Computed values

Calculations on the ligand transfer F* + TiCl4 → Cl* + TiFCl3, which hands Cl to a top Ga atom (originally bonded to 5 F) on fivefold-coordinated site on GaF3(01-12) (2.01 nm² slab cell) with RPBE//r2SCAN+rVV10 (remark: not checked against measurements; the ligand ends on another atom) yield a ΔE_rxn from the most strongly bound state found to the separated products of -0.21 eV.
With rev-vdW-DF2, we obtain for the dissociation of SiH3* into SiH2* and H* on the Si-terminated HfSi(210) surface (lattice parameters b < c < a) (remark: not checked against measurements) a ΔEr (each adsorbed species calculated separately) of 0.03 eV.
Calculations on the reaction cyclo[C(CH3)(O)CHCCHCH]* + O* → cyclo[C(CH3)(O)CHCCCH]* + OH* on Rh(100) with r2SCAN+rVV10//rev-vdW-DF2 (remark: not checked against measurements) yield a ΔEr (each adsorbed species calculated separately) of 0.09 eV.
Calculations on the reaction Ge-S + H2S → Ge-SH + H-S of one molecule with one Ge-S bond in amorphous GeS2 network (one representative site, d(Ge–S) = 2.21 Å, ∠Ge–S–Ge = 98°, attacked Ge bound to 4 S, leaving S to 2 Ge) with r2SCAN+rVV10 (remark: this method missed its lab check on reaction energies; a learned potential made the glass) yield a product-state energy with the free molecule plus empty glass as the zero of energy (negative = more stable) of 0.64 eV.
With r2SCAN+rVV10//rev-vdW-DF2, we obtain for N(CH3)3* → CH3N(CH2)CH3* + H* on the Al-terminated D0₂₃ ZrAl3(110) surface (remark: not checked against measurements) a ΔEr (each adsorbed species calculated separately) of -0.20 eV.
Calculations on the etch step Cl(g) → Cl (on its neighbour Si), with none of the surface's bonds parted (the first reaction of Cl• near the Si-Si back bond of (*Ge)(*GeCl)(*Si)SiCl) on Si0.5Ge0.5(100)-(2×1), with one Cl on each dimer atom (1.22 nm² slab cell) with rev-vdW-DF2//r2SCAN+rVV10 (remark: not checked against measurements; its electronic state is in doubt; one random arrangement of the alloy; without the halogen atom's spin-orbit coupling) yield a reaction energy from the separated reactants to the product of -1.72 eV.
Calculations on the reaction Si-C + HCl → Si-Cl + H-C of one molecule with one Si-C bond in a-SiC:H (42 at.% H, Si40C44H60) (for cleavage of one typical Si–C bond of length 1.88 Å, Si center bound to 4 C, departing C bound to 2 H and 2 Si, angles at C of 107°, 108° and 111° to the bond) with rev-vdW-DF2 on r2SCAN+rVV10 geometries (remark: the same calculation in r2SCAN+rVV10 missed its lab check on reaction energies; the glass is a bond-switching model) yield a product-state energy with the free molecule plus empty glass as the zero of energy (negative = more stable) of 1.08 eV.
With r2SCAN+rVV10, we obtain for the reaction GaCl(g) + NH2* → NH(GaHCl)* (insertion in a surface bond) at a surface In atom on H-terminated InN(0001) apart from the reaction site (3/4 ML H, with an H-terminated In neighbour, 1.30 nm² supercell) (remark: not checked against measurements; other bonds change too; the surface rearranged as it relaxed) a reaction energy relative to the separated reactants of -1.25 eV.
Calculations on MoO2I2(ads) → MoO2I(ads) + I(ads) on tetragonal MoSi2(110) (Mo/Si termination) with RPBE//rev-vdW-DF2 (remark: this method puts whole depositions too far uphill) yield a ΔEr (each adsorbed species calculated separately) of -0.07 eV.
Calculations on the reaction CH3* → CH2* + H* (decomposition of an adsorbed fragment; the group's H moves to a surface P atom that is three or more bonds from its site, and its C atom bonds to a surface Ga atom that is two bonds from its site) at two bonded surface atoms (Ga-CH3 and P-H) on otherwise bare GaP(110) surface (A_cell = 1.25 nm²) with r2SCAN+rVV10 (remark: not checked against measurements) yield a reaction energy ΔE of 2.18 eV and a reaction energy (to the product, at the best site found) of 1.28 eV.
With r2SCAN+rVV10//rev-vdW-DF2, we obtain for the reaction SiBr* + H* → HBr* + Si* on Si-terminated ZrSi2(021) (axes c < a < b) (remark: not checked against measurements) a ΔEr (each adsorbed species calculated separately) of 1.75 eV.
With r2SCAN on r2SCAN+rVV10 geometries, we obtain for the reaction Zn-O + HCl → Zn-Cl + H-O of one molecule with one Zn-O bond in amorphous InGaZnO4 network (one scissile bond of 2.05 Å picked for a low-energy TS, attacked Zn centre bearing 4 O, departing O bearing 2 Ga and 2 Zn at 99°, 113° and 126° to the scissile bond) (remark: the same calculation in r2SCAN+rVV10 missed its lab check on reaction energies; a learned potential made the glass; other bonds change too; the search is unsure in glasses with a metal; the molecule falls apart with no barrier) a product-state energy with the free molecule plus empty glass as the zero of energy (negative = more stable) of 0.01 eV.
Calculations on the reaction SiH3Cl* → SiH2Cl* + H* on Si-terminated CoSi2(111) precovered with 6.3 CH2CHCH2 per nm² (1.12 nm² cell) with optB88-vdW//rev-vdW-DF2 (remark: not checked against measurements; the surface itself rearranges; the layer rearranges into a higher form than its reference, and a lower one may exist; the search may have missed a lower arrangement of the layer) yield a ΔEr (each adsorbed species calculated separately) of 0.61 eV.
With r2SCAN+rVV10, we obtain for the reaction Al-O + HBr → Al-Br + H-O of one molecule with one Al-O bond in amorphous Al3O3N (at one 1.95 Å bond picked for a low transition state, with the attacked Al bonded to 4 O and 1 N, and the leaving O to 3 Al at angles of 109° and 138° to the bond) (remark: this method missed its lab check on reaction energies; a learned potential made the glass; other bonds change too; the search is unsure in glasses with a metal; the molecule falls apart with no barrier) a product-state energy with the free molecule plus empty glass as the zero of energy (negative = more stable) of 1.27 eV.
With r2SCAN+rVV10//rev-vdW-DF2, we obtain for the reaction Cu(CF2C(O)CHC(CF3)O)(cod)* → Cu(CF2C(O)CHC(CF3)O)* + cod* on Al/Cu-terminated η2-CuAl(001) (axes b < c < a) (cod: 1,5-cyclooctadiene) (remark: this method puts whole depositions too far uphill) a ΔEr (each adsorbed species calculated separately) of -0.25 eV.
With r2SCAN+rVV10, we obtain for the reaction 2 As (top layer) → As2(g) + a dimer vacancy (desorption of a group V dimer) at the two atoms of one dimer (bare As and bare As) on clean strained Si(001)-(2×1), ε∥ = −3.0% (in-plane supercell area 2.22 nm²) (remark: not checked against measurements) a ΔE to the non-interacting products (reaction energy) of 4.67 eV.